DFT results

crystal	space group	case	method	remark	ΔEf [eV]
orthorhombic Sc5PtPd2	Fmmm, No. 69	Pd_{Pt}^0, 32-atom cell, from the pure elements	DFT (PBEsol)	doubtful: it relaxed to a cell whose proportions differ from the given one's by over 8%	1.0
tetragonal V8Rh	I4/mmm, No. 139	Vac_{V}^0 (next to 2 Rh and 6 V), 27-atom cell, Rh-rich	MACE-MPA-0 (machine-learned potential)	-	2.3
CaPt6B2	P-31m	neutral Ca interstitial, 27-atom cell, from the pure elements	PET-MAD-S 1.6 (machine-learned potential)	-	-2.9
rhombohedral Mg2TiIn3S8	R-3m, No. 166	V_{S}^0 (next to 3 In and 1 Mg), 28-atom cell, from the pure elements	r2SCAN+rVV10	-	3.2
tetragonal Zr8C4O	P-4m2, No. 115	V_{Zr}^0 (site 1 of 4), 26-atom cell, from the pure elements	optB88-vdW	doubtful: it includes the strain energy of another functional's geometry	4.2
Co2Pt	Pnma	neutral Co-on-Pt antisite, 24-atom cell, Co-rich	r2SCAN+rVV10	doubtful: it includes the strain energy of another functional's geometry	0.2
ZrCu9In2	R-3m	neutral In-on-Cu antisite (site 3 of 3), 36-atom cell, from the pure elements	DFT (PBEsol)	-	0.5
tetragonal SrRh4Si3	P4/mmm, No. 123	Si_{i}^0, 32-atom cell, from the pure elements	r2SCAN+rVV10+SOC	doubtful: it includes the strain energy of another functional's geometry	-1.2
Y8CoIn3	P63mc	neutral Y vacancy (site 4 of 4), 24-atom cell, from the pure elements	hybrid DFT (HSE06)	doubtful: it includes the strain energy of another functional's geometry	2.6
monoclinic LiSb3O8	P21/c, No. 14	V_{O}^0 (site 1 of 4), 48-atom cell, from the pure elements	DFT (r2SCAN)	-	3.5
tetragonal Y2Au3AgGa4	P-4m2, No. 115	Au_{Y}^0, 30-atom cell, from the pure elements	PET-OMat-S (machine-learned potential)	-	2.9
monoclinic CdHg4Se3Te2	Cm, No. 8	Te_{Se}^0 (site 2 of 3), 30-atom cell, from the pure elements	DFT (PBEsol)	-	0.1
tetragonal TiRh4Al5	P4/mmm, No. 123	V_{Al}^0 (site 2 of 3), 40-atom cell, from the pure elements	MACE-MPA-0 (machine-learned potential)	-	2.7
cubic Mg3AuN	Pm-3m, No. 221	V_{N}^0, 40-atom cell, from the pure elements	MS-B86bl	doubtful: it includes the strain energy of another functional's geometry	1.0
Ta2PdSe6	C2/m	neutral Se vacancy (site 2 of 3), 27-atom cell, from the pure elements	TM	doubtful: it includes the strain energy of another functional's geometry	2.4
cubic Cr4SnSe8	F-43m, No. 216	Sn_{Se}^0 (3-fold site), 26-atom cell, from the pure elements	DFT-LDA	doubtful: it includes the strain energy of another functional's geometry	2.1
trigonal Ti3Nb3Ge2Si	P31m, No. 157	V_{Ti}^0, 27-atom cell, from the pure elements	MS-B86bl	doubtful: it includes the strain energy of another functional's geometry	1.7
rhombohedral Sn3Te4	R-3m, No. 166	Te_{i}^0, 28-atom cell, Sn-rich	vdW-DF2	doubtful	0.6
tetragonal MgGa3	I4/mmm, No. 139	V_{Mg}^0, 36-atom cell, Mg-rich	hybrid DFT (HSE06)	doubtful: it includes the strain energy of another functional's geometry	0.5
tetragonal ScZr2InN	P4/mmm, No. 123	Sc_{Zr}^0, 30-atom cell, from the pure elements	vdW-DF-cx	doubtful: it includes the strain energy of another functional's geometry	-0.6
Sc3AsTe3	P21/m	neutral As vacancy, 28-atom cell, from the pure elements	hybrid DFT (HSE06)	doubtful: it includes the strain energy of another functional's geometry	4.0
monoclinic ordered In0.5Ga0.5Sb	Pm, No. 6	V_{In}^0 (site 3 of 3), 24-atom cell, from the pure elements	DFT (r2SCAN)	doubtful	2.4
rhombohedral CdZn3S3Te	R3m, No. 160	Cd_{Zn}^0, 32-atom cell, from the pure elements	DFT-LDA	doubtful: it includes the strain energy of another functional's geometry	0.2
triclinic MgSc3N	P1, No. 1	V_{Sc}^0 (site 2 of 6), 30-atom cell, from the pure elements	DFT (r2SCAN)	-	3.1
tetragonal Ru4Al3B2	P4/mmm, No. 123	Al_{B}^0, 36-atom cell, from the pure elements	r2SCAN+SOC	doubtful: it includes the strain energy of another functional's geometry	1.5
Y8As4PSe3	R-3m	neutral As vacancy (site 2 of 2), 32-atom cell, from the pure elements	PET-MAD-S 1.6 (machine-learned potential)	-	3.9
Al2PAs	R3m	neutral As vacancy (site 1 of 4), 48-atom cell, from the pure elements	MACE-MPA-0 (machine-learned potential)	-	3.2
Zn3Al2Te6	R3	neutral Zn interstitial, 33-atom cell, from the pure elements	hybrid DFT (HSE06)	doubtful: it includes the strain energy of another functional's geometry	1.3
tetragonal La2Pd3InSn4	P-4m2, No. 115	In_{Sn}^0 (site 1 of 3), 30-atom cell, from the pure elements	WC	doubtful: it includes the strain energy of another functional's geometry	0.2
monoclinic ICl	Cm, No. 8	I_{Cl}^0 (1-fold site), 32-atom cell, I-rich	rVV10	-	-0.8
rhombohedral In4Bi3	R-3, No. 148	C_{i}^0, 28-atom cell, In-rich	PET-MAD-S 1.6 (machine-learned potential)	-	2.6
cubic ScCoCuIn	F-43m, No. 216	In_{Cu}^0, 32-atom cell, from the pure elements	DFT (r2SCAN)	doubtful	0.8